First-principles data

formula  case  method  remark  result
interstitial H near the interface of pseudomorphic Si0.5Ge0.5 on Si(001)  4.1 Å into the Si from interface 1, bonded to 2 Si at charge +1, bonded to 1 Si at charge -1  r²SCAN  one site in one model; the same calculation in HSE06 missed its lab check  defect transition level (+1/-1) above EV of Si₀.₅Ge₀.₅ 0.07 eV
interstitial H near the interface of SiO2 on Si0.5Ge0.5(001) strained to Si  8.4 Å into the Si0.5Ge0.5 from interface 1, bonded to 1 Ge + 1 Si at charge +1, bonded to 1 Si at charge -1  HSE06  one site in one model; a metastable level; this method missed its lab check  defect transition level (+1/0) above EV of Si₀.₅Ge₀.₅ 0.52 eV; energy from the +1/0 defect transition level up to the Si₀.₅Ge₀.₅ CBM 0.22 eV; thermodynamic transition level ε(+1/0) relative to the valence band maximum of amorphous SiO₂ 4.49 eV; separation between the amorphous SiO₂ conduction-band edge and the +1/0 trap level, EC − Et 2.99 eV